Computed values

| Compound | Symmetry | System | Functional | Remark | Result |
|---|---|---|---|---|---|
| α-quartz SiO2(0001) slab at a geminal hydroxyl coverage of 9.7 OH/nm² | - | etch step (*O)2SiF2 + HCl(g) + NH3(g) → (*O)SiClF2 + *OH + NH3(g) (HCl breaking the Si-O back bond, with NH3 as the proton's relay), 1.44 nm² cell | RPBE//r2SCAN+rVV10 | r2SCAN+rVV10 missed its lab check on barriers; a better way to the gas may need less; a higher saddle may lie on the way; a proton is already shared or passed in the adsorbed state; the saddle covers only a later part of the step | max(E_later − E_earlier) over all pairs of states on the reaction pathway, desorption included 2.16 eV |
| reactant complex of the gas-phase insertion MoCp2Cl2 + SiCl2 → Mo(SiCl3)Cp2Cl | - | singlet | ωB97X-D3(BJ) | - | entropy minus the summed entropies of the isolated reactants, all at 1 bar and 298 K -188.5 J/(mol K); Hirshfeld partial charge summed over the first reactant's atoms 0.30 e |
| parallel-stacked heterobilayer of CdCl2 on GaSe sliding from the AbbA BcA to the AbbA CaB configuration | - | sites lettered from the bottom, anions in capitals, strained to a common lattice | HSE06-D3(BJ) on r2SCAN+rVV10 geometries | not checked against measurements | change in the electrostatic potential step (top vacuum minus bottom vacuum) -5.9 mV; 2D ferroelectric polarization (half the magnitude of the out-of-plane dipole change per area on switching) 0.026 pC/m |
| a shorted capacitor of polar (Pca21) Hf0.5Zr0.5O2 (001) between Mo(110) electrodes | - | 8 cation planes thick, ordered alloy, bcc Mo strained to fit the film, abrupt single-domain model, polarization counted from cubic fluorite, with Hf in place of all the outermost cations at its top interface, at the bottom electrode | RPBE on r2SCAN+rVV10 geometries | the same calculation in r2SCAN+rVV10 missed its lab check; includes any change in the interface's bonding | electron barrier change ΔΦn upon polarization switching (away from the electrode minus toward it) -0.06 eV |
| SiHF* → SiF* + H* on Si-terminated ZrSi2(021) (c < a < b) | - | - | r2SCAN+rVV10//rev-vdW-DF2 | not checked against measurements | reaction energy with each species adsorbed separately -0.66 eV |
| CH3OH* → CH3O* + H* on Ir(111) already carrying 9.7 × 10¹⁴ O adatoms/cm² | - | 1.03 nm² cell | r2SCAN+rVV10//rev-vdW-DF2 | the same calculation in rev-vdW-DF2 missed its lab check on clean surfaces' barriers; the barrier may be too high, as the path starts above the reactants' lowest state; the layer rearranges into a higher form than its reference, and a lower one may exist; the search may have missed a lower arrangement of the layer | transition-state level on the energy profile, with the gas-phase reactant as zero 0.61 eV; transition-state energy relative to that on the clean surface, both referenced to the gas phase 0.74 eV |
| gas-phase electron-impact dipolar dissociation of BF3(C5H5N) to BF2(C5H5N)⁺ + F⁻ + e⁻ | - | py: pyridine | CCSD(T)//ωB97X-D3(BJ) | not checked against measurements | Eth (thermochemical, 0 K) 8.46 eV |
| the reaction SiBr3CH3* → SiBr2CH3* + Br* on Si-terminated hexagonal MoSi2(10-11) | - | - | harmonic transition-state theory on rev-vdW-DF2 | this method missed its lab check on barriers; the surface itself rearranges | lg(k_fwd/s⁻¹) at 200 °C 4.8; lg(k_fwd/s⁻¹) at 300 °C 6.1; lg(k_fwd/s⁻¹) at 400 °C 7.1; log10 of the backward rate constant in site⁻¹ s⁻¹ at 300 °C and unit coverages -1.3; log10 of the reactive sticking coefficient at 300 °C -6.3 |
| carbon on the oxygen site with added hydrogen near the interface of a-Al2O3 on a-InGa3Zn2O8 | - | 1.8 Å into the amorphous InGa3Zn2O8 from interface 1 | HISS | one site in one model; includes a wider rearrangement of the stack; an unsure charge correction; its depth differs with its charge; the passivant doesn't stay bonded at the defect; not checked against measurements | E_reaction (passivation, H2 reservoir) at EF = E_midgap of amorphous InGa3Zn2O8, negative for exothermic -1.28 eV |
| gas-phase protolysis PtH(CH3)2Cp + H2 → PtH2(CH3)Cp + CH4 | - | - | transition-state theory with Eckart tunneling on CCSD(T)//ωB97X-D3(BJ) | the same calculation in ωB97M-V missed its lab check on rates; part of the path wasn't followed, so the barrier may be higher; its basis overbinds saddles with such heavy atoms, so the barrier is probably too low | log₁₀ of the rate coefficient in cm³ molecule⁻¹ s⁻¹ at 100 °C in the high-pressure limit -39.0; log₁₀ of the rate coefficient in cm³ molecule⁻¹ s⁻¹ at 200 °C in the high-pressure limit -33.3; log₁₀ of the rate coefficient in cm³ molecule⁻¹ s⁻¹ at 300 °C in the high-pressure limit -29.6; log₁₀ of the rate coefficient in cm³ molecule⁻¹ s⁻¹ at 400 °C in the high-pressure limit -27.0 |
| Si(100)-(2×1) with F-saturated dimers (1 F on each dimer Si) | - | one impact of a neutral 25 eV Kr atom, incident along the normal, on a line that passes 1.31 Å from Si 2.5 Å below the top and 0.63 Å from Si 3.9 Å below the top, slab at 0 K, depths below the host's highest atom, negative above it | r2SCAN molecular dynamics | one trajectory, not a mean | slab KE at t = 54.2 fs 1.30 eV; slab KE at t = 63.8 fs 1.37 eV; slab KE at t = 76.8 fs 2.54 eV; slab KE at t = 105.2 fs 6.16 eV; slab KE at t = 258.2 fs 5.58 eV; slab KE at t = 468.2 fs 5.27 eV |
| gas-phase dissociative ionization of WOCl4(thf) forming atomic Cl⁺ and the neutral THF adduct WOCl3(thf) plus 2 e⁻ | - | thf: tetrahydrofuran | PBE0-D3(BJ)//ωB97X-D3(BJ) | not checked against measurements | Eth (thermochemical, 0 K) 15.58 eV |
| AlNb3 | Pm-3n | unsupported 1.01-nm-thick nanosheet with (110) faces, made, 11 atomic layers, both faces Nb-terminated and cut 0.92 Å above the next Al layer, 300 K, current along [1-10] | r2SCAN | not checked against measurements; magnetic here, unlike the bulk, perhaps spuriously; functionals differ widely on its moments; another spin state competes | Sharvin conductance per unit width with EF shifted by -0.2 eV 9.23 G₀/nm; Sharvin conductance per unit width with EF shifted by -0.1 eV 8.73 G₀/nm; Sharvin conductance per unit width with EF shifted by +0.1 eV 6.25 G₀/nm; Sharvin conductance per unit width with EF shifted by +0.2 eV 5.27 G₀/nm |
| titanium on the gallium site with added hydrogen near the interface of a-HfO2 on a-InGaZnO4 | - | 2.9 Å into the amorphous InGaZnO4 from interface 1 | HSE06 | one site in one model; shallow levels aren't counted | q for E_VBM ≤ EF ≤ E_CBM in a-InGaZnO4 2 e |
| TaSi2 | P6222 | rhodium diffusing by the vacancy mechanism, on Ta's site, paired with a vacancy of Ta, rich limits set by the pure elements or spontaneous vacancies, ignoring other compounds | optB86b-vdW on r2SCAN geometries | the same calculation in r2SCAN missed its lab check; an upper bound; a lower path may be missing; diffusion in real samples may be far faster | activation energy for diffusion including vacancy formation in the tantalum-rich limit 8.13 eV; activation energy for diffusion including vacancy formation in the silicon-rich limit 6.77 eV |
| vapor-phase ligand metathesis of GeH4 with SiCl4 giving GeH3Cl and SiHCl3 | - | - | transition-state theory with Eckart tunneling on r2SCAN-D4//ωB97X-D3(BJ) | not checked against measurements | log₁₀ of the rate coefficient in cm³ molecule⁻¹ s⁻¹ at 100 °C in the high-pressure limit -39.8; log₁₀ of the rate coefficient in cm³ molecule⁻¹ s⁻¹ at 200 °C in the high-pressure limit -34.1; log₁₀ of the rate coefficient in cm³ molecule⁻¹ s⁻¹ at 300 °C in the high-pressure limit -30.4; log₁₀ of the rate coefficient in cm³ molecule⁻¹ s⁻¹ at 400 °C in the high-pressure limit -27.7 |
| gas-phase RuCl2(CO)3 + Al(CH3)3 ligand-exchange product complex before dissociation into Ru(CH3)Cl(CO)3 and Al(CH3)2Cl | - | singlet | ωB97X-D3(BJ) | - | Al–Cl distance (bond formed in the reaction) 2.28 angstrom; Mayer bond order of the new Al–Cl bond made by the reaction 0.64 |
| amorphous ternary oxide containing indium and gallium in a mole ratio of 3 to 1 | - | In atom (bonded to 6 O at 2.11 to 2.30 Å), defect-free, quenched sample 8 | r2SCAN | such values missed their lab check, which had only other elements; a learned potential made the glass | ¹¹⁵In quadrupole coupling C_Q (eQV_zz/h) -131 MHz; quadrupole asymmetry parameter η 0.56 |
| unsupported r-HfO2(111) film (R3, 5 cation layers) | - | indexed on a 5.1 × 5.1 × 5.1 Å cell, with 2 × (O replaced by 2 F) on each face per 44 Å² cell, faces named by its polarization as cut | one-shot HSE06 on r2SCAN+rVV10 orbitals and geometries | not checked against measurements; the film left that phase as it relaxed, and what it became depends on the search; rough, as the bare film leaves this phase | ΔE_rxn per O exchanged for 2 F (clean-slab reference, HF consumed, H2O formed, negative if favored) -2.126 eV |
| gaseous Zr(OEt)4 | - | name: tetraethoxozirconium | binary-encounter-Bethe (BEB) theory on G0W0 levels//ωB97X-D3(BJ) | not checked against measurements | total electron ionization cross section at 70 eV 35.9 Å²; total electron ionization cross section at 100 eV 35.4 Å²; total electron ionization cross section at 200 eV 28.6 Å²; total electron ionization cross section at 500 eV 17.1 Å²; total electron ionization cross section at 1000 eV 10.4 Å² |
| Al3Zr | I4/mmm | D023 structure, in tension along [100], other stresses relaxed | r2SCAN | this method missed its lab check; in r2SCAN an instability sets in before the peak | tensile σ_ideal (first true-stress peak) 22.2 GPa; σ_ideal/E 0.111 |
| the gas-phase protolysis ReF6 + HN(CH3)2 → Re(N(CH3)2)F5 + HF | - | - | transition-state theory with Eckart tunneling on r2SCAN-D4//ωB97X-D3(BJ) | the same calculation in ωB97M-V missed its lab check on rates; strong spin-orbit coupling is left out | log₁₀ of the rate coefficient in cm³ molecule⁻¹ s⁻¹ at 100 °C in the high-pressure limit -18.6; log₁₀ of the rate coefficient in cm³ molecule⁻¹ s⁻¹ at 200 °C in the high-pressure limit -17.9; log₁₀ of the rate coefficient in cm³ molecule⁻¹ s⁻¹ at 300 °C in the high-pressure limit -17.4; log₁₀ of the rate coefficient in cm³ molecule⁻¹ s⁻¹ at 400 °C in the high-pressure limit -17.0 |
| InP | F-43m | O on P's site at the In core of the perfect 60° dislocation, Burgers vector 1/2⟨110⟩, line along ⟨110⟩, glide plane (111), core structure: glide set, with a 5/7 ring and a single period, one defect per 16.7 Å of line | HSE06 on r2SCAN geometries | the same calculation in r2SCAN missed its lab check in Si; includes the potential of a charged line, which depends on the cell | defect–dislocation interaction energy, attraction counted as positive, Fermi energy 0.24 eV above the valence band edge 0.79 eV; defect–dislocation interaction energy, attraction counted as positive, Fermi energy 1.2 eV above the valence band edge 1.40 eV |
| Sc/Mo co-substituted HfO2 (monoclinic, P21/c) with cation fractions of 12.5% and 6.25%, respectively | - | stress-free, one quasi-random Hf26Sc4Mo2O64 cell | HSE06 on r2SCAN+rVV10 geometries | not checked against measurements | ΔE relative to the polar Pca2_1 phase -66.5 meV per formula unit |
| SiO2 on polar GaN surfaces | - | Si atom (bonded to 3 O at 1.60 to 1.97 Å and 1 Si at 2.39 Å; 0.9 Å from the defect's centre; 2.0 Å into the amorphous SiO2 from the interface at the N face (000-1) of GaN) at an O vacancy (charge 0; 2.7 Å into the amorphous SiO2 from the interface at the N face (000-1) of GaN) in a stack | HSE06 ΔSCF | atoms' shifts narrowly missed their lab check; one small model of the interface; the frozen core made Si's shifts 12% too large in test molecules | defect-induced shift in the Si 2p binding energy of the same atom 0.11 eV |
| H2* → 2 H* over MeCp-covered Rh(211) at a MeCp density of 2.2 nm⁻² | - | 1.78 nm² cell | RPBE//rev-vdW-DF2 | no saddle, as the path falls straight to the products | maximum of the proposed path's energy profile (separately adsorbed products set to zero) 0.67 eV |
| dissociation of adsorbed SiH2Cl2 into SiH2Cl* and Cl* on Si-terminated WSi2(112) (tetragonal phase) bearing 4.0 N(CH3)2 per nm² | - | 1.24 nm² cell | optB88-vdW//rev-vdW-DF2 | the same calculation in rev-vdW-DF2 missed its lab check on clean surfaces' barriers; the barrier may be too high, as the path starts above the reactants' lowest state | activation energy from the adsorbed reactant 1.11 eV; reverse reaction barrier with respect to separately adsorbed products 1.88 eV; transition-state level on the energy profile, with the gas-phase reactant as zero 0.65 eV; transition-state energy relative to that on the clean surface, both referenced to the gas phase 0.63 eV |
| monoclinic ZrO2 | - | silicon incorporated on the zirconium sublattice paired with silicon incorporated on the zirconium sublattice, charge +1, spin 1/2, about C1 symmetry, nucleus: Zr with 7 O at 2.04 to 2.37 Å, 2.16 Å from the atom with the most spin | DD-PBE0 on HSE06 geometries | the isotropic part is numerically unsure by about 3 MHz; the isotropic part lacks core polarization | isotropic ⁹¹Zr HFCC 8.23 MHz |
| an extra Ag atom in amorphous InGaZnO4 | - | charge +1, mean over cells' lowest sites | r2SCAN | this method missed its lab check; a learned potential made the glass | first-neighbour distance of the Ag atom 2.23 angstrom |
| OH-terminated α-Al2O3(0001) with a bridging OH density of 15.3 nm⁻² | - | ordered monolayer of the aminosilane C15H35NOSi (O-H* + R-SiMe2(NMe2) → O-SiMe2R* + HNMe2, R = 11-hydroxyundecyl), 2.04 molecules per nm², 2 per cell | rev-vdW-DF2 | this kind of calculation missed its lab check | molecular layer thickness, taken as the vertical distance from the uncoated surface's top atom to the layer's top atom, H not counted 8.2 angstrom |
| HfSiO4 | I41/amd | N on O's site next to Y on Hf's site, charge 0, spin 1, about Cs symmetry, nucleus: O with 1 Si at 1.60 Å and 2 Hf at 2.12 to 2.27 Å, 2.7 Å from the atom with the most spin, mean of 2 alike | DD-PBE0 on HSE06 geometries | - | ¹⁷O hyperfine coupling (Axx + Ayy + Azz)/3 -1.97 MHz; ¹⁷O dipolar hyperfine coupling T (A∥ = a_iso + 2T) -2.90 MHz; N↑ − N↓ in the atom's Voronoi cell 0.030 electrons |
| aqueous conversion of [Ba(C4H5O6)(H2O)8]⁺ (tricapped trigonal prismatic, singlet, ligand bound by 1 carboxyl O, protonated at alcohol O ×2 and carboxyl O) to [Ba(C4H5O6)(H2O)6]⁺ (tricapped trigonal prismatic, singlet, ligand bound by 2 alcohol OH and 1 carboxyl O, protonated at carboxyl O and coordinated alcohol O ×2) | - | balanced by liquid water; ligand, in any protonation state: L-tartrate | ωB97M-V/SMD//B3LYP-D4 with no outer waters | not checked against measurements | standard-state Gibbs free energy change (25 °C) 6.3 kJ mol⁻¹ |